HSE06 run on an O vacancy with added N near the interface of amorphous Al2O3 on amorphous InGaZnO4, 1.4 Å into the amorphous Al2O3 from interface 2 (remark: one site in one model; the passivant doesn't stay bonded at the defect) finished: total spin magnetic moment (q = +5) = 0.00 μ_B, N–O bond length, the shortest bond of the N atom, in charge state +5 = 1.188 Å, atomic charge of N in the intrinsic atomic orbital basis, charge state +5 = 0.39 e
LAK with a full core hole on r²SCAN geometries run on In-Zn-O in the amorphous phase (In:Zn at. ratio 5:1), O atom (neighbours Zn at 1.99 Å (which has 4 O), In at 2.10 Å (5 O), In at 2.20 Å (5 O), In at 2.38 Å (5 O); 3.97 Å from the defect) at an O vacancy (charge +2; the missing O was bonded to 4 In; nearest metals In at 2.2 Å, In at 2.2 Å, In at 2.4 Å, In at 2.4 Å and In at 3.0 Å) (remark: such values missed their lab check; a learned potential made the glass) finished: defect-induced shift of the same atom's O K-edge onset = -0.04 eV, E_centroid(with defect) − E_centroid(without defect) for the same atom's O K-edge absorption = -0.05 eV
LAK on r²SCAN geometries run on Ga-Zn-O in the amorphous phase (Ga:Zn at. ratio 1:1), Ga atom (bonded to 4 O; 3.83 Å from the defect) at an O vacancy (charge +2; the missing O was bonded to 1 Ga and 3 Zn; nearest metals Ga at 2.2 Å, Zn at 2.7 Å, Zn at 2.8 Å, Zn at 2.8 Å and Zn at 3.1 Å) (remark: such values missed their lab check; a learned potential made the glass; includes a lasting rearrangement of the glass) finished: ⁷¹Ga C_Q = 18.7 MHz
HSE06 ΔSCF on r²SCAN+rVV10 geometries run on hydroxylated anatase TiO2(001) slab with 4.7 terminally bound OH per nm² of surface, N atom (in C4H13N2Si; bonded to 2 C and Si; accepting an H bond from O) of the adsorbed product of the step O-H* + SiH(NMe2)3 → O-SiH(NMe2)2* + HNMe2, surface coverage 0.78 nm⁻² (remark: its lab check passed, but had no case like this; the real surface's full reconstruction is left out; the product may have lower forms) finished: N 1s BE (vs. E_vac of the adsorbate-free surface, one-point calibration to experiment) = 404.41 eV
HSE06 on r²SCAN geometries run on amorphous In-Ga-Zn-O (In:Ga:Zn = 1:1:4), Zn atom (with a share of the trapped electrons; neighbours O at 2.03, 2.14, 2.21 and 2.49 Å; nearest metal Zn at 2.58 Å; 1.62 Å from the defect) at an O vacancy (charge 0; the missing O was bonded to 3 Zn; nearest metals Zn at 1.6 Å, Zn at 1.7 Å, Zn at 2.1 Å, Zn at 3.0 Å and Zn at 3.0 Å) (remark: such values missed their lab check; a learned potential made the glass) finished: ⁶⁷Zn quadrupole coupling constant (C_Q) = 17.1 MHz, quadrupolar asymmetry parameter ηQ = 0.66
r²SCAN+rVV10//rev-vdW-DF2 run on reaction MoH2Cp2(g) + 3 SiH2I2(g) → MoSi2(s) + SiI2(g) + 5 C2H2(g) + 2 H2(g) + 4 HI(g) (remark: this method missed its lab check, putting depositions too far uphill) finished: ΔE_rxn (electronic) = 13.93 eV, free energy change of the reaction at 200 °C, 1 bar of each gas = 7.59 eV, free energy change of the reaction at 300 °C, 1 bar of each gas = 6.41 eV, free energy change of the reaction at 400 °C, 1 bar of each gas = 5.23 eV
HSE06 on r²SCAN geometries run on In-Zn-O in the amorphous phase (In:Zn at. ratio 1:5), O atom (bonded to 1 In and 2 Zn at 1.94 to 2.15 Å), quenched sample no. 5, free of defects (remark: such values missed their lab check; a learned potential made the glass) finished: NQCC C_Q for ¹⁷O = 2.40 MHz
r²SCAN+rVV10//rev-vdW-DF2 run on reaction Ru(hfac)2(CO)2* → Ru(CF3C(O)CC(CF3)O)(hfac)(CO)2* + H* on Ru(0001) precovered with 3.8 CO per nm², 1.59 nm² cell, hfac: hexafluoroacetylacetonate (remark: the same calculation in rev-vdW-DF2 missed its lab check on clean surfaces' barriers; the barrier may be too high, as the path starts above the reactants' lowest state; any barrier to entering the layer is left out) finished: ETS relative to the gas-phase reactant = -2.94 eV